DFT results

formula	symmetry	case	theory	result
Hf4CN3	#47	-	r²SCAN+SOC	density of states within about 0.2 eV of the Fermi level 0.277 states/eV per atom
PdAu2Zn2	#166	at 4.5 GPa	MS0	density of states within about 0.2 eV of the Fermi level 0.201 states/eV per atom
MoRuIrO6	#156	-1% biaxial strain in the (0001) plane	PBEsol+U	density of states within about 0.2 eV of the Fermi level 0.284 states/eV per atom; spin polarisation near the Fermi level 7.16 %; largest spin moment on one atom 1.885 μB
BaCdAl2Si	Imm2	-	DFT (PBEsol)	density of states within about 0.2 eV of the Fermi level 0.268 states/eV per atom; shear modulus (Hill average) 37.75 GPa; Young's modulus (Hill average) 93.20 GPa; Poisson's ratio (Hill average) 0.234; longitudinal speed of sound in a polycrystal 4.742 km/s; transverse speed of sound in a polycrystal 2.792 km/s
LaCu2P2	#164	-	DFT (PBEsol)	density of states within about 0.2 eV of the Fermi level 0.567 states/eV per atom; shear modulus (Hill average) 37.97 GPa; Young's modulus (Hill average) 101.9 GPa; elastic constant C11 171.4 GPa; elastic constant C12 66.18 GPa; elastic constant C13 74.39 GPa
GaInNAs	#31	-	MS1	density of states within about 0.2 eV of the Fermi level 0.019 states/eV per atom
Y2PdAg	#225	-	optB86b-vdW	density of states within about 0.2 eV of the Fermi level 0.729 states/eV per atom; mean Fermi velocity 5.128 10⁵ m/s
Ti4PdHg	#123	on the lattice of Zr4PdHg	r2SCAN meta-GGA	density of states within about 0.2 eV of the Fermi level 0.971 states/eV per atom
Fe2Si	P-3m1	-	AM05	density of states within about 0.2 eV of the Fermi level 0.631 states/eV per atom; spin polarisation near the Fermi level 42.18 %; largest spin moment on one atom 2.553 μB
Zr3NiO	#63	+1% biaxial strain in the (001) plane	vdW-DF2	density of states within about 0.2 eV of the Fermi level 0.805 states/eV per atom; energy relative to the unstrained cell 2.621 meV/atom; mean in-plane stress, positive in tension 2.455 GPa
Ba2Zn2Al	#71	-	r2SCAN meta-GGA	density of states within about 0.2 eV of the Fermi level 0.626 states/eV per atom
Ti2ZnN MAX phase	-	-1% biaxial strain in the (0001) plane	DFT (PBEsol)	density of states within about 0.2 eV of the Fermi level 0.571 states/eV per atom; energy relative to the unstrained cell 2.709 meV/atom; mean in-plane stress, positive in tension -3.067 GPa